At the PET-MAD-S 1.6 (machine-learned potential) level, Mg₅S₄Se (space group R3m) shows a lowest zone-center optical phonon frequency (negative if imaginary) of 45.18 cm-1.
According to MACE-MPA-0 (machine-learned potential), MgTe₆Zn₅ (space group Cm) has a lowest zone-center optical phonon frequency (negative if imaginary) of 40.70 cm-1.